Task: estimate the PET-OMat-S (machine-learned potential) result for BaSr2Cu4 in Immm, No. 71.
Answer: ΔHf -0.05 eV per atom

Q: What does DFT (PBEsol) give for In3Al4As6Sb in Imm2, No. 44 (on the lattice of Ga3Al4As6Sb)?
A: The calculated electronic band gap is 0.63 eV.